{"compound": "LaZnSbO", "space_group": "P4/nmm", "method": "r²SCAN+rVV10", "shear modulus μ [GPa]": 29, "Young modulus [GPa]": 76}
{"compound": "spinel MgRh2O4(100) slab", "method": "r2SCAN", "remark": "may be polar", "specific surface energy [J/m²]": 1.93}
{"compound": "Pt2InGa", "space_group": "Pmmn", "method": "r2SCAN", "density [g/cc]": 12.99, "signed distance to the hull of all other phases (positive above) [meV atom⁻¹]": -16, "cohesive energy (E_coh) [eV atom⁻¹]": 4.83, "density of states at the Fermi energy [per eV per atom]": 0.27}
{"compound": "La2CoSn4(115) slab", "space_group": "Amm2", "method": "r2SCAN", "specific surface energy [J/m²]": 0.89}